monoclinic HfO2, space group P21/c, doped with dysprosium (12.5% of cation sites) and containing 3.12% compensating oxygen vacancies, relaxed lattice parameters and positions (zero stress), one Hf28Dy4O62 SQS, no configurational averaging by HSE06 on r2SCAN+rVV10 geometries (remark: not checked against measurements) => energy above the polar orthorhombic phase (Pca2_1) -42.0 meV per formula unit
iron-doped ZrO2, antipolar orthorhombic phase (Pbca), 18.8% of cation sites doped, 4.69% of oxygen sites vacant as compensation, relaxed lattice parameters and positions (zero stress), one Zr26Fe6O61 SQS, no configurational averaging by DFT (PBEsol) (remark: not checked against measurements) => energy above the polar orthorhombic phase (Pca2_1) -9.9 meV per formula unit
antipolar HfO2 (orthorhombic, Pbca, No. 61) with cation-site occupancies of 12.5% La and 6.25% Ge and a compensating O-site vacancy fraction of 3.12%, relaxed lattice parameters and positions (zero stress), one Hf26La4Ge2O62 SQS, no configurational averaging by r2SCAN+rVV10 (remark: not checked against measurements; the polar phase is strongly distorted) => energy above the polar orthorhombic phase (Pca2_1) -3.0 meV per formula unit
monoclinic (P21/c) Hf0.5Zr0.5O2 with Al on 6.25% of the cation sites, Y on 6.25% of the cation sites and compensating vacancies on 3.12% of the O sites, stress-free, one quasi-random Hf14Zr14Al2Y2O62 cell by HSE06 on r2SCAN+rVV10 geometries (remark: not checked against measurements) => energy above the polar orthorhombic phase (Pca2_1) -61.2 meV per formula unit
tetragonal HfO2:Lu,Nb (P42/nmc, 12.5% Lu and 12.5% Nb relative to all cations), relaxed lattice parameters and positions (zero stress), one Hf24Lu4Nb4O64 SQS, no configurational averaging by DFT-LDA (remark: the same calculation in r2SCAN+rVV10 missed its lab check) => energy above the polar orthorhombic phase (Pca2_1) 25.5 meV per formula unit
antipolar orthorhombic (Pbca) ZrO2 with Y on 12.5% of the cation sites and Nb on 12.5% of the cation sites, stress-free, one quasi-random Zr24Y4Nb4O64 cell by DFT-LDA (remark: not checked against measurements) => energy above the polar orthorhombic phase (Pca2_1) -11.1 meV per formula unit
charge-compensated Al-doped tetragonal Hf0.5Zr0.5O2 (P42/nmc) with Al on 6.25% of cation sites and vacancies on 1.56% of O sites, relaxed lattice parameters and positions (zero stress), one Hf15Zr15Al2O63 SQS, no configurational averaging by DFT-LDA (remark: the same calculation in r2SCAN+rVV10 missed its lab check) => energy above the polar orthorhombic phase (Pca2_1) 5.5 meV per formula unit
non-polar orthorhombic (Pbcn) HfO2 with Ca on 6.25% of the cation sites and Mo on 6.25% of the cation sites, stress-free, one quasi-random Hf28Ca2Mo2O64 cell by DFT (PBEsol) (remark: not checked against measurements) => energy above the polar orthorhombic phase (Pca2_1) 45.7 meV per formula unit